amorphous La2O3–SiO2–Al2O3 (42.1 mol% La2O3, 41.3 mol% SiO2, 16.7 mol% Al2O3) | r2SCAN with HSE06's shift (remark: a learned potential made the glass) | calculated optical band gap Eg from the Tauc plot: 5.827 eV | refractive index n at λ = 633 nm: 1.856
amorphous Ge18As9Te73 (at.%) | r2SCAN with HSE06's shift (remark: a learned potential made the glass; this method failed a lab check: Tauc gap, between like materials) | calculated optical band gap Eg from the Tauc plot: 0.713 eV
amorphous SiO2–TeO2 (76 mol% SiO2, 24 mol% TeO2) | r2SCAN with HSE06's shift (remark: a learned potential made the glass) | calculated optical band gap Eg from the Tauc plot: 4.138 eV | refractive index n at λ = 633 nm: 1.625
amorphous Bi2O3–SiO2–TiO2 (44.9 mol% Bi2O3, 36.2 mol% SiO2, 18.8 mol% TiO2) | r2SCAN with HSE06's shift (remark: a learned potential made the glass) | calculated optical band gap Eg from the Tauc plot: 3.764 eV | refractive index n at λ = 633 nm: 2.216
amorphous Si0.74Ca0.26O0.96N0.52 | r2SCAN with HSE06's shift (remark: a learned potential made the glass) | calculated optical band gap Eg from the Tauc plot: 5.557 eV | refractive index n at λ = 633 nm: 1.724
amorphous As45Se21S34 (at.%) | r2SCAN with HSE06's shift (remark: a learned potential made the glass; this method failed a lab check: Tauc gap, between like materials) | calculated optical band gap Eg from the Tauc plot: 1.743 eV
amorphous Al2O3–HfO2–Y2O3 (39.4 mol% Al2O3, 54 mol% HfO2, 6.6 mol% Y2O3) | r2SCAN with HSE06's shift (remark: a learned potential made the glass) | calculated optical band gap Eg from the Tauc plot: 5.809 eV | refractive index n at λ = 633 nm: 1.879
amorphous Si69Y31 oxide | r2SCAN with HSE06's shift (remark: a learned potential made the glass) | calculated optical band gap Eg from the Tauc plot: 6.625 eV | refractive index n at λ = 633 nm: 1.645
amorphous La53Hf47 oxide | r2SCAN with HSE06's shift (remark: a learned potential made the glass) | calculated optical band gap Eg from the Tauc plot: 5.398 eV | refractive index n at λ = 633 nm: 2.031
amorphous SiO2–Al2O3–B2O3 (57.1 mol% SiO2, 23.6 mol% Al2O3, 19.3 mol% B2O3) | r2SCAN with HSE06's shift (remark: a learned potential made the glass) | calculated optical band gap Eg from the Tauc plot: 6.766 eV | refractive index n at λ = 633 nm: 1.534
amorphous Ga25Ge40Se35 (at.%) | r2SCAN with HSE06's shift (remark: a learned potential made the glass; this method failed a lab check: Tauc gap, between like materials) | calculated optical band gap Eg from the Tauc plot: 0.945 eV
amorphous ZrO2–Al2O3–TiO2 (81.9 mol% ZrO2, 6.4 mol% Al2O3, 11.7 mol% TiO2) | r2SCAN with HSE06's shift (remark: a learned potential made the glass) | calculated optical band gap Eg from the Tauc plot: 4.651 eV | refractive index n at λ = 633 nm: 2.157